{"formula": "L12 PtAu3", "sg": "Pm-3m", "xc": "PBEsol", "remark": "doubtful: it includes the strain energy of another functional's geometry", "energy of mixing from Au and Pt in the Fm-3m structure [meV/atom]": 42.66}